{"compound": "4-layer GaSe with AbbA BccB CbbC BccB stacking", "system": "stacking listed bottom to top, anions in uppercase", "method": "optB86b-vdW", "remark": "not checked against measurements", "difference in mean electrostatic potential at the atomic sites (layer 2 minus layer 1, counted from the bottom) [mV]": -13.8, "difference in mean electrostatic potential at the atomic sites (layer 3 minus layer 2, counted from the bottom) [mV]": -0.1, "difference in mean electrostatic potential at the atomic sites (layer 4 minus layer 3, counted from the bottom) [mV]": -10.9}
{"compound": "4-layer GaS stack with AbbA BaaB AbbA BaaB stacking", "system": "stacking listed bottom to top, anions in uppercase", "method": "HSE06 on r2SCAN+rVV10 geometries", "remark": "not checked against measurements", "difference in mean electrostatic potential at the atomic sites (layer 2 minus layer 1, counted from the bottom) [mV]": 7.5, "difference in mean electrostatic potential at the atomic sites (layer 3 minus layer 2, counted from the bottom) [mV]": 0.0, "difference in mean electrostatic potential at the atomic sites (layer 4 minus layer 3, counted from the bottom) [mV]": -7.5}